First-principles data

Co4Hf3Ga (Im-3m) by GGA-PBEsol -> bulk modulus 172 GPa